First-principles data

1. tetragonal Hf2MoPd in P4/mmm: GGA-PBEsol single-crystal elastic constant C13 116.9 GPa, single-crystal elastic constant C33 258.1 GPa, single-crystal elastic constant C44 61.70 GPa, ν_H 0.330, isotropic aggregate V_P 4.413 km s⁻¹, speed of sound (shear waves, polycrystal) 2.221 km s⁻¹
2. MgSnTe in F-43m, on the lattice of MgPtTe: DFT-LDA density of states N(E) averaged over approximately E_F ± 0.2 eV 0.455 states/eV per atom, average v_F 8.233 10⁵ m/s
3. tetragonal MoNi2Cu in P4/mmm: PET-OMat-S (machine-learned potential) formation enthalpy -0.01 eV per atom
4. trigonal Sc3MoSn2N2 in P3m1: MACE-MPA-0 (machine-learned potential) (remark: without LO-TO splitting) highest optical phonon frequency at Γ 430 cm⁻¹